## Bi2PoTe2 (R-3m), start: HSE06
G0W0 from HSE06 with spin-orbit coupling results
G0W0 class margin: 0.21 eV
E_inv (G0W0, negative for inverted bands): -0.74 eV
lasting inversion energy E_inv at the G_0W_0 level: -0.21 eV

## Se2Te (P-3m1), start: HSE06
G0W0 from HSE06 with spin-orbit coupling results
G0W0 class margin: 0.18 eV
E_inv (G0W0, negative for inverted bands): 0.18 eV

## PbSn3Te4 (Pm-3m), start: HSE06
G0W0 from HSE06 with spin-orbit coupling results
G0W0 class margin: 0.27 eV

## GaGe2Sb (I-42d), start: HSE06
G0W0 from HSE06 with spin-orbit coupling results
G0W0 class margin: 0.32 eV
E_inv (G0W0, negative for inverted bands): 0.32 eV

## antimony arsenide (R-3m), start: HSE06
G0W0 from HSE06 with spin-orbit coupling results
G0W0 class margin: 0.80 eV
E_inv (G0W0, negative for inverted bands): -0.80 eV
lasting inversion energy E_inv at the G_0W_0 level: -0.80 eV

## ordered Sr0.5Ca0.5AuAs (Pmma), start: HSE06
G0W0 from HSE06 with spin-orbit coupling results
G0W0 class margin: 0.65 eV
E_inv (G0W0, negative for inverted bands): -0.65 eV
lasting inversion energy E_inv at the G_0W_0 level: -0.65 eV

## BaBi2In4Na2Sb2 (R-3m), start: HSE06
G0W0 from HSE06 with spin-orbit coupling results
G0W0 class margin: 0.42 eV
E_inv (G0W0, negative for inverted bands): -0.65 eV
lasting inversion energy E_inv at the G_0W_0 level: -0.42 eV

## BiSb (Pmma), start: HSE06
G0W0 from HSE06 with spin-orbit coupling results
G0W0 class margin: 0.14 eV
E_inv (G0W0, negative for inverted bands): -2.14 eV
lasting inversion energy E_inv at the G_0W_0 level: -0.14 eV

## CaPtTe (F-43m), start: HSE06
G0W0 from HSE06 with spin-orbit coupling results
G0W0 class margin: 0.47 eV
E_inv (G0W0, negative for inverted bands): -0.88 eV
lasting inversion energy E_inv at the G_0W_0 level: -0.47 eV

## AsSnTe (P-3m1), start: HSE06
G0W0 from HSE06 with spin-orbit coupling results
G0W0 class margin: 0.38 eV

## Ba2Ge (Pnma), start: HSE06
G0W0 from HSE06 with spin-orbit coupling results
G0W0 class margin: 0.15 eV
E_inv (G0W0, negative for inverted bands): 0.15 eV

## Na2ZnSn (Cmcm), start: HSE06
G0W0 from HSE06 with spin-orbit coupling results
G0W0 class margin: 0.33 eV
E_inv (G0W0, negative for inverted bands): 0.33 eV
lasting inversion energy E_inv at the G_0W_0 level: 0.33 eV

## Mg4Na4Pb3 (C2/m), start: HSE06
G0W0 from HSE06 with spin-orbit coupling results
G0W0 class margin: 0.43 eV
E_inv (G0W0, negative for inverted bands): -0.66 eV
lasting inversion energy E_inv at the G_0W_0 level: -0.43 eV

## SrGa2BiAs (C2/m), start: HSE06
G0W0 from HSE06 with spin-orbit coupling results
G0W0 class margin: 0.45 eV
E_inv (G0W0, negative for inverted bands): -0.45 eV
lasting inversion energy E_inv at the G_0W_0 level: -0.45 eV

## GaBi (Pnnm), start: r²SCAN
G0W0's levels and their symmetry (from r2SCAN, with HSE06's spin-orbit coupling) results
G0W0 class margin: 0.45 eV
E_inv (G0W0, negative for inverted bands): -0.45 eV

## CdGaBiSe (P-6m2), start: HSE06
G0W0 from HSE06 with spin-orbit coupling results
G0W0 class margin: 0.04 eV